Computed values

| Formula | Symmetry | Case | Theory | Remark | Result | observed |
|---|---|---|---|---|---|---|
| HgZnSe<sub>2</sub> | P3m1 | under biaxial strain of +2% in the (0001) plane, other dimensions fixed | GGA-PBE | - | E<sub>strain</sub> 6.033 meV atom⁻¹; mean in-plane normal stress in the tension-positive convention 1.957 GPa | - |
| MnTe | P6<sub>3</sub>/mmc | at p = 1 GPa | GGA-PBEsol | - | average Fermi velocity 3.212 10⁵ m/s; largest atomic spin magnetic moment 3.658 Bohr magnetons | MnTe (NiAs type, P63/mmc) at ambient pressure: ordered moment 5 μB (for Mn) |
| BiSbSe<sub>2</sub>Te | R3m | - | PET-OMAD-S+D3(BJ) (machine-learned potential) | - | E<sub>f</sub> -0.27 eV per atom | - |
| Ba3SnTi2O9 | Amm2 | - | MACE-MPA-0+D3(BJ) (machine-learned potential) | - | cell volume per atom 13.5 A^3/atom | - |
| 21R-SiC | - | uniaxial strain ε = -0.5% along [0001] | LDA | - | computed minimum direct band gap 2.971 eV | unstrained SiC (cubic, F-43m): smallest direct gap 6.0 eV (300 K) |
| Al2Ga2P3As | Pm | at 2 GPa | GGA-PBE | - | reciprocal of the direction-averaged inverse hole effective mass 0.299 m_e | - |
| Ca<sub>2</sub>AlTaO<sub>6</sub> | I4/m | - | HSE06@PBE | - | computed band gap E<sub>g</sub> 5.99 eV | - |
| Sb<sub>2</sub>Sn<sub>2</sub>O<sub>7</sub> | Fd-3m | - | GGA-PBEsol | without LO-TO splitting | highest phonon wavenumber at q = 0 (without LO–TO splitting) 703 1/cm | - |
| Tl<sub>2</sub>Y<sub>2</sub>S<sub>3</sub>O | Pm | -1% isotropic strain within the (001) plane | HSE06@PBE | - | computed band gap E<sub>g</sub> 1.86 eV | - |
| NiSnTa<sub>2</sub>O<sub>8</sub> | C2/m | - | PET-OMat-S (machine-learned potential) | - | cell volume per atom 14.2 A^3/atom | - |
| SnSiO4 | C2 | +1.2% biaxial strain in the (010) plane | HSE06@PBE | - | computed minimum direct band gap 4.087 eV | - |
| Ge<sub>2</sub>STe | Pm | -1.6% isotropic strain within the (100) plane | PW91 | doubtful: the gap is so narrow that the bands may be crossed or inverted | computed minimum direct band gap 0.122 eV | - |